First-principles data

1. AlInTe$_{3}$ (#9): r2SCAN formation energy -0.50 eV/atom